Calculated properties

| Compound | Symmetry | System | Functional | Result |
|---|---|---|---|---|
| Os3Ti2Ge | P-3m1, No. 164 | - | r2SCAN | crystallographic density D_x 14.34 g/cm^3; E_hull (compound itself excluded from the hull) -6 meV per atom; E_coh 6.84 eV/atom |
| Mg6O7 | P-3m1, No. 164 | - | HSE06 | computed electronic band gap 5.33 eV |
| Be2RhNiTa2 (011) | Cmcm, No. 63 | spin polarization neglected | r2SCAN | surface energy 2.44 J/m² |
| Ti3B8O6N8 | P3 | - | HSE06 | computed electronic band gap 1.84 eV |
| Ni5YSi2 | Immm, No. 71 | - | r2SCAN | crystallographic density D_x 6.95 g/cm^3; E_hull (compound itself excluded from the hull) 34 meV per atom; E_coh 5.17 eV/atom; density of states at the Fermi energy 0.48 per eV per atom |
| Mg2K3SbO6 (131) | C2/m, No. 12 | - | band alignment in G0W0 (on r2SCAN's bands) | IP (G0W0, most stable surface) 6.16 eV; E_vac − E_CBM (G_0W_0) 0.00 eV |
| Ca3GeO5 | P4/ncc | start: r²SCAN | G0W0@r2SCAN | lowest direct r2SCAN+G0W0 bandgap 5.75 eV; minimum direct gap minus fundamental gap from G0W0 on top of r2SCAN 0.00 eV |
| Ta2Ca4O9 | P3c1, No. 158 | - | r2SCAN | average volume per atom 13.1 Å3/atom |